PET-OMat-S (machine-learned potential) run on Ba4SeS3I4 [C2] finished: v_t (polycrystal) = 1.379 km/s, θ_D from elastic constants = 135.2 K
DFT (PBEsol) run on TiSiC2 [Cm] finished: v_t (polycrystal) = 4.271 km/s, θ_D from elastic constants = 631.6 K
PET-OMat-S+D3(BJ) (machine-learned potential) run on KRbSrCd2S4 [Cm] finished: v_t (polycrystal) = 1.954 km/s, θ_D from elastic constants = 214.7 K
PET-MAD-S 1.6 (machine-learned potential) run on Zn3Cd2S2Te3 [Cm] finished: v_t (polycrystal) = 2.000 km/s, θ_D from elastic constants = 222.0 K
PET-OMat-S (machine-learned potential) run on Nb2NiRh3Al6 [I4mm] finished: v_t (polycrystal) = 3.332 km/s, θ_D from elastic constants = 455.1 K
DFT (PBEsol) run on CoPtCu [P4/nmm] finished: v_t (polycrystal) = 2.570 km/s, θ_D from elastic constants = 370.1 K
SevenNet-l3i5 (machine-learned potential) run on Ti4CoCuAl4 [Amm2] finished: v_t (polycrystal) = 2.876 km/s, θ_D from elastic constants = 392.9 K
PET-MAD-S 1.6 (machine-learned potential) run on MgCdPb4S2Se4 [Cm] finished: v_t (polycrystal) = 1.478 km/s, θ_D from elastic constants = 161.1 K
DFT (PBEsol) run on Pb2SeS [P4/mmm] finished: v_t (polycrystal) = 1.953 km/s, θ_D from elastic constants = 215.3 K
DFT (PBEsol) run on Mg2ZnSn3O6 [Fmm2] finished: v_t (polycrystal) = 2.003 km/s, θ_D from elastic constants = 264.2 K
PET-OMat-S (machine-learned potential) run on Rb4Li4Te3Se [I4mm] finished: v_t (polycrystal) = 1.740 km/s, θ_D from elastic constants = 181.6 K
MACE-MPA-0 (machine-learned potential) run on Sr4Au4BiSb3 [P-43m] finished: v_t (polycrystal) = 1.144 km/s, θ_D from elastic constants = 124.4 K
PET-OMAD-S (machine-learned potential) run on Co2SiGe3 [Pn-3m] finished: v_t (polycrystal) = 2.801 km/s, θ_D from elastic constants = 389.0 K
HSE06 hybrid DFT run on FeAuNi [I4mm] finished: v_t (polycrystal) = 2.022 km/s, θ_D from elastic constants = 278.8 K
DFT (PBEsol) run on Sr2MgZr3N6 [C2/m] finished: v_t (polycrystal) = 4.371 km/s, θ_D from elastic constants = 605.1 K
MACE-MPA-0 (machine-learned potential) run on TaMo2Cu6Al3 [Cmmm] finished: v_t (polycrystal) = 2.578 km/s, θ_D from elastic constants = 363.5 K
DFT (PBEsol) run on Fe4Cu5 [I4/mmm] finished: v_t (polycrystal) = 2.327 km/s, θ_D from elastic constants = 347.9 K
PET-OMat-S (machine-learned potential) run on Cr6MnCoSn4 [I4mm] finished: v_t (polycrystal) = 2.241 km/s, θ_D from elastic constants = 298.1 K
DFT (PBEsol) run on Cd5S3Te2 [C2] finished: v_t (polycrystal) = 1.721 km/s, θ_D from elastic constants = 189.7 K
HSE06 hybrid DFT run on MnPtCu2 [I4/mmm] finished: v_t (polycrystal) = 2.223 km/s, θ_D from elastic constants = 309.6 K
DFT (PBEsol) run on Ga3Al4P3As4 [R3m] finished: v_t (polycrystal) = 3.368 km/s, θ_D from elastic constants = 399.7 K
DFT (PBEsol) run on K2SnZn2Te4 [C2/m] finished: v_t (polycrystal) = 1.606 km/s, θ_D from elastic constants = 168.1 K
DFT (PBEsol) run on IrPS [Pmn2_1] finished: v_t (polycrystal) = 3.550 km/s, θ_D from elastic constants = 472.2 K
DFT (PBEsol) run on Ca3Ga2As4 [C2/c] finished: v_t (polycrystal) = 2.595 km/s, θ_D from elastic constants = 299.1 K